We ran PBEsol ΔSCF on r2SCAN+rVV10 geometries on an F atom (bonded to S, and to Hf of the surface) of intact adsorbed SF6 on bare monoclinic HfO2(001) (coverage 0.95 per nm²) (remark: its lab check passed, but had no case like this; the surface is metastable, as it has a lower form) and found that its binding energy Eb of the fluorine 1s level with respect to the vacuum level of the surface without adsorbates (calibrated to one measured line) is 694.14 eV.